DFT-PBEsol gives FeTi2Ga2 in P4/mbm a heat of formation of -0.36 eV per atom.
r²SCAN+D3(BJ) gives triclinic CaBaP2Te3Se3 in P1, #1 an electron effective mass of 0.65 mₑ.
optB88-vdW gives Au3In4Sn in P4mm (on the lattice of Cu3In4Sn) (remark: doubtful) a D(E) averaged from about 0.2 eV below to about 0.2 eV above EF of 0.436 states/eV per atom.
DFT-PBEsol predicts that rhombohedral Co4Pd in R-3m, #166 (non-spin-polarized) has an atomic volume of 10.9 Å³ per atom.
DFT-PBEsol predicts that orthorhombic Pb3ZnSe3Te in Pmm2, #25 has a heat of formation of -0.28 eV per atom.
DFT (LDA) predicts that orthorhombic CdSnSeTe in Amm2, #38 has a D(E) averaged from about 0.2 eV below to about 0.2 eV above EF of 0.362 states/eV per atom and an average Fermi velocity of 6.457 10⁵ m/s.
WC gives tetragonal SrCa4Mg in P4/mmm, #123 a softest optical mode frequency at q = 0 (negative if unstable) of 67.48 cm^-1.
DFT (r2SCAN) gives rhombohedral Y4SeO2 in R-3m, #166 ((11-20)-plane biaxial strain: +0.5%) a D(E) averaged from about 0.2 eV below to about 0.2 eV above EF of 0.432 states/eV per atom, an E_strained − E_unstrained of 0.563 meV atom⁻¹ and a mean biaxial stress (tension positive) of 0.912 GPa.
DFT (LDA) gives rhombohedral RbAuF6 in R-3m, #166 (remark: doubtful) an electron effective mass of 3.15 mₑ.
DFT (r2SCAN) predicts that rhombohedral thorium nitride fluoride (ThNF) in R-3m, #166 has a Debye temperature derived from elastic moduli of 355.6 K.
PET-OMAD-S (machine-learned potential) gives hexagonal Ta4ZnTlC2 in P-6m2, #187 a heat of formation of -0.38 eV per atom.
HISS predicts that cubic Cr4AgHgSe8 in F-43m, #216 (moments at tetrahedral angles) has a maximum local spin moment of 2.925 Bohr magnetons and a ΔE relative to the FM-initialised state of 73.52 meV per Cr atom.
DFT-PBEsol gives tetragonal SnCd2S2Se in I4mm, #107 (+1.5% biaxial (110) strain at constant perpendicular cell length) a D(E) averaged from about 0.2 eV below to about 0.2 eV above EF of 0.169 states/eV per atom, an E_strained − E_unstrained of 4.293 meV atom⁻¹ and a mean biaxial stress (tension positive) of 2.219 GPa.
EAM (force field) gives WMo6 in C2/m (+0.8% biaxial strain in the (001) plane) an E_strained − E_unstrained of 2.817 meV atom⁻¹ and a mean biaxial stress (tension positive) of 3.589 GPa.
DFT-PBEsol predicts that MnCo in Pnma has an atomic volume of 10.0 Å³ per atom.
r²SCAN+rVV10 predicts that triclinic PbSnGePAs in P1, #1 (cell parameters taken from CdSnGePAs) has a D(E) averaged from about 0.2 eV below to about 0.2 eV above EF of 0.317 states/eV per atom.
GLLB-SC gives rhombohedral barium orthovanadate (Ba3V2O8) in R-3m, #166 ((0001)-plane biaxial strain: -1%) a calculated minimum direct energy gap of 6.066 eV. When unstrained Ba3V2O8 (rhombohedral, R-3m) is measured, the optical gap is 4.0 eV (fundamental absorption boundary, optical absorption).
optB86b-vdW predicts that tetragonal Fe3Pt4Si in I4/mmm, #139 (remark: doubtful: it includes the strain energy of another functional's geometry) has a heat of formation of -0.26 eV per atom.
SOGGA predicts that monoclinic Ba2GeS3 in C2/c, #15 (cell parameters taken from Sr2GeS3) has an absorption edge at α = 10 μm⁻¹ of 2.260 eV, an optical reflectivity at a wavelength of 589 nm of 31.83 %, a refractive index n (λ = 589 nm) of 3.582, an absorption index k at 589 nm of 0.153, a refractive index n (λ = 193 nm) of 1.940 and an absorption index k at 193 nm of 1.536.
r²SCAN+D3(BJ) predicts that monoclinic HfTaSnSe6 in Cm, #8 has a cell parameter a of 13.99 Å, a cell length b of 3.678 Å, a cell parameter along the c axis of 8.985 Å, a crystallographic density Dx of 7.076 g/cm³, a mean NN distance of 2.623 Å and a conventional unit-cell parameter β of 104.8 deg.
vdW-DF-cx predicts that W6CoPtNi4 in Amm2 has a D(E) averaged from about 0.4 eV below to about 0.4 eV above EF of 0.796 states/eV per atom.
B1WC gives trigonal PbSn2Se2Te in P3m1, #156 (remark: doubtful: the cell may not be fully relaxed) a calculated energy gap of 0.39 eV.
PET-OMat-S (machine-learned potential) gives fergusonite lutetium orthoniobate in C2/c, #15 a shear modulus (VRH average) of 59.27 GPa, an E_Hill of 156.8 GPa, a polycrystalline Poisson's ratio ν (Hill average) of 0.323, a speed of sound (longitudinal, polycrystalline) of 5.470 km s⁻¹, a transverse acoustic velocity vT in polycrystalline form of 2.796 km s⁻¹ and a Debye temperature derived from elastic moduli of 406.0 K.
RPA@r²SCAN gives BaGa2GeO6 in R3 (R3 order with 67% unlike pairs) a total energy with respect to the R-3 configuration with 67% unlike-atom pairs of 5.520 meV atom⁻¹.
DFT (r2SCAN) predicts that Ta4Co7Ag in R-3m (-2% uniaxial strain along [1-100]) has a calculated energy gap of 0.00 eV.
DFT-PBEsol predicts that orthorhombic Mg3InTe4 in Cmmm, #65 has a crystallographic density Dx of 5.411 g/cm³, a mean NN distance of 2.965 Å, a cell parameter a of 8.478 Å, a cell length b of 11.99 Å, a cell parameter along the c axis of 4.214 Å and an average distance from the In site to its 6 nearest neighbors of 3.046 Å.
DFT (r2SCAN) predicts that rhombohedral LaNa3S3 in R-3, #148 has an absorption edge at α = 10 μm⁻¹ of 3.939 eV, an optical reflectivity at a wavelength of 589 nm of 13.85 %, a refractive index n (λ = 589 nm) of 2.185, an absorption index k at 589 nm of 0.000, a refractive index n (λ = 193 nm) of 2.048 and an absorption index k at 193 nm of 1.161.
EV93 gives hexagonal Mn3Co in P63/mmc, #194 (pressurized to 2 GPa) a calculated energy gap of 0.00 eV.
DFT (LDA) gives monoclinic C3H6MoN2O6 in P21/m, #11 (pressurized to 3 GPa) a calculated minimum direct energy gap of 2.618 eV.
DFT-PBEsol predicts that triclinic Ru2As2TeSe in P-1, #2 has a heat of formation of -0.42 eV per atom.
DFT-PBEsol gives Pb2SnSTeSe in Cmcm a calculated energy gap of 0.00 eV.
HSE06+D3(BJ) predicts that triclinic HfZr2S2Te3Se in P1, #1 (remark: doubtful) has a calculated energy gap of 0.24 eV.